{"formula": "Sc2ZnPb", "sg": "P4/mmm", "xc": "PET-OMAD-S (machine-learned potential)", "heat of formation [eV/atom]": -0.38}
{"formula": "chalcopyrite CuAlS2", "sg": "I-42d", "xc": "rSCAN", "remark": "doubtful: it includes the strain energy of another functional's geometry", "heat of formation [eV/atom]": -1.00}
{"formula": "PdPBr", "sg": "P212121", "xc": "DFT (PBEsol)", "remark": "doubtful: it includes the strain energy of another functional's geometry", "heat of formation [eV/atom]": -0.21}
{"formula": "hexagonal RbTiPBr2", "sg": "P-6m2, No. 187", "xc": "DFT (PBEsol)", "heat of formation [eV/atom]": -1.07}